According to r2SCAN, Ba₃Au₉Sn₂ (Immm) has an E_form of -0.56 eV/atom.
According to r2SCAN, Ti₈NiCu₃ (P4/mmm) has an E_form of -0.16 eV/atom.
At the r2SCAN level, HfTi5In2 (I4/mmm) shows an E_form of -0.12 eV/atom.
According to r²SCAN+rVV10, Fr₄AlSbCl₁₂ (P4/mmm) has an E_form of -1.84 eV/atom.
According to r2SCAN, LiBH3 (C2/m) has an E_form of -0.37 eV/atom.
According to r2SCAN, Ca₃Au₄Ge₄ (Immm) has an E_form of -0.61 eV/atom.
At the r²SCAN+U level, NaBa2CeF8 (I-4m2) shows an E_form of -4.05 eV/atom.
At the r2SCAN level, NiPd₅Pt₆ (Immm) shows an E_form of -0.05 eV/atom.
At the r²SCAN+rVV10 level, Y₄IrSe₂ (Cmcm) shows an E_form of -1.43 eV/atom.
According to r²SCAN+U, Ti₂TaO₆ (C2/m) has an E_form of -3.21 eV/atom.
According to r²SCAN+U, NaPuW₂O₈ (I4̄) has an E_form of -2.60 eV/atom.
At the r2SCAN level, CaSnO3 (P21/c) shows an E_form of -2.45 eV/atom.